compound  symmetry  system  method  remark  result
BiGaSr  Pnma, orthorhombic  -  HISS  -  density of states within about 0.4 eV of the Fermi level 0.115 states/eV per atom
CuIr2O6  P4_2/mnm, tetragonal  -  vdW-DF-cx  -  density of states within about 0.4 eV of the Fermi level 0.670 states/eV per atom
1T-SiTe2  P-3m1, trigonal  -  mBEEF  doubtful  density of states within about 0.4 eV of the Fermi level 0.325 states/eV per atom
Ti2Pt9In  P4/mmm  W substituting for Ti, 1 in 4  DFT-HSE06  -  density of states within about 0.4 eV of the Fermi level 0.264 states/eV per atom
Al11Hf6HgNb12  Amm2, orthorhombic  -  r2SCAN+SOC  -  density of states within about 0.4 eV of the Fermi level 0.671 states/eV per atom
Au2Cu  I4/mmm, tetragonal  Ag on the Au site (Ag_Au), 1 in 18  DFT-HSE06  -  density of states within about 0.4 eV of the Fermi level 0.233 states/eV per atom
CuInY4  P2_1/m, monoclinic  -  r2SCAN+SOC  -  density of states within about 0.4 eV of the Fermi level 0.869 states/eV per atom
C6Cr23  Fm-3m, cubic  Si on the C site (Si_C), 1 in 6  DFT-HSE06  -  density of states within about 0.4 eV of the Fermi level 0.532 states/eV per atom
Pd3Pt  P-6m2, hexagonal  Au on the Pt site (Au_Pt), 11.1% Au  r2SCAN+SOC  -  density of states within about 0.4 eV of the Fermi level 1.595 states/eV per atom
Ga6Sr  P4/mmm, tetragonal  Hg on the Ga site (Hg_Ga) (3-fold site), 1 in 24  r2SCAN+SOC  -  density of states within about 0.4 eV of the Fermi level 0.273 states/eV per atom
cubic perovskite BaMoO3  Pm-3m, cubic  Sc on the Ba site (Sc_Ba), 25% Sc  DFT-PBEsol  doubtful: the cell's symmetry or starting geometry may have kept it from a lower structure  density of states within about 0.4 eV of the Fermi level 0.570 states/eV per atom
Mo3S4Te4V  Imm2, orthorhombic  neutral Te-on-Mo antisite (Te_Mo) (3-fold site), 24-atom cell  rVV10  -  density of states within about 0.4 eV of the Fermi level 0.535 states/eV per atom
Al4Co2IrNi  R-3m, rhombohedral  -  DFT (LDA)  -  density of states within about 0.4 eV of the Fermi level 0.528 states/eV per atom; spin polarisation near the Fermi level 0.96 %; largest spin moment on one atom 0.283 μB
Fe4InZr3  C2/m, monoclinic  -  TM  -  density of states within about 0.4 eV of the Fermi level 0.915 states/eV per atom
Sc5Sb4Se  Immm  neutral Sb-on-Sc antisite (site 2 of 3), 30-atom cell  r2SCAN+SOC  -  density of states within about 0.4 eV of the Fermi level 0.280 states/eV per atom
Pt  -  Sn substitutional (Sn_Pt), 1 in 27  mBEEF  -  density of states within about 0.4 eV of the Fermi level 1.241 states/eV per atom